Calculated properties

According to r2SCAN+rVV10, Cs2SeI6 (Fm-3m) has a total magnetic moment per atom of 0.00 μB/atom.